Simulation summary

With VASP (PBEsol), we obtain for Nb-doped (10^20.7 cm⁻³) WS2 alloyed with 5% WSe2 and grown at 1100 °C with an anion share of 0.65 a log10 p (cm^-3) of 20.70, an acceptor energy level of 0.108 eV and a supersaturation expressed as a chemical potential difference of -0.134 eV.

Calculations on double perovskite Sr2YTaO6 with r2SCAN yield an electron self-trapping energy of 0.22 eV, an electron polaron level depth (E_CBM − ε_pol) of 1.04 eV and a depth of the self-trapped electron level on Ta of 1.04 eV.

With r2SCAN, we obtain for Ru2Os10B15 [Cmcm, No. 63] a net spin moment of 0.00 μB per atom.

With PBE, we obtain for Ni2ZrSb [Fm-3m, No. 225] a ρ of 8.69 g/cc, a ΔE vs. competing phases of 147 meV atom⁻¹, an E_coh of 5.02 eV per atom and a DOS at the Fermi level of 0.39 per eV per atom.

With HSE06, we obtain for NaSnN [P63mc, No. 186] a computed E_g of 1.80 eV.

With VASP (LAK), we obtain for the cation-first Mg2ZnCdSe4/GaInAs2 interface with GaInAs2 under +0.9% strain (remark: positive if it keeps its carrier in the second material) a valence band discontinuity of 1.66 eV.

Calculations on Bi2TeO6 [Cmce] with HSE06 yield a computed E_g of 2.84 eV.

With r2SCAN, we obtain for Li2MoO4 [Pnma, No. 62] a formation energy of -2.29 eV per atom. In the lab, Li2MoO4 (R-3) shows a formation enthalpy of -363.36 kcal/mol (298 K).

With r2SCAN, we obtain for NaLaTi2O6 [Cmcm, No. 63] a net spin moment of 0.00 μB per atom.

Calculations on K2WO4 [C2/m, No. 12] with DD-r2SCANH with spin-orbit coupling yield a computed E_g of 8.47 eV.

With VASP (PBEsol with hybrid band edges), we obtain for GaAs alloyed with 40% AlAs, C-doped to 10^15.5 cm⁻³ and grown at 550 °C with an anion share of 0.42 a log10 p (cm^-3) of 15.50, an acceptor energy level of 0.0386 eV and a supersaturation expressed as a chemical potential difference of 0.571 eV.

Calculations on the (011) surface of TlPbI3 [Cmcm] with r2SCAN+rVV10 yield an IP of 6.28 eV.

With r2SCAN, we obtain for RbScMo2O8 [P-3m1, No. 164] a ρ of 3.38 g/cc, a ΔE vs. competing phases of -18 meV atom⁻¹ and an E_coh of 5.81 eV per atom.

With VASP (r2SCAN), we obtain for GaP doped with magnesium to 2×10¹⁶ cm⁻³ and strained by +0.6% a binding energy of 44.4 meV, an RMS radius of 2.50 nm and a temperature of free-carrier freeze-out of 124 K.

With r2SCAN, we obtain for the (110) surface of GeAs [I4mm] a surface energy of 0.45 J m⁻².

With r2SCAN, we obtain for Ta9O21(AsO4) [I-4, No. 82] a net spin moment of 0.00 μB per atom.